When the point defect Cd_Tl in Tl2ReCl6 (Fm-3m) (1 in 8) is calculated with r2SCAN (remark: not the ground state; doubtful), the lattice constant a is 9.863 Å.

When the (110) surface plane of FeNi5 (P4/mmm) (6.9 Å film) is calculated with SOGGA (remark: doubtful: it includes the strain energy of another functional's geometry), the surface energy is 2.79 J/m².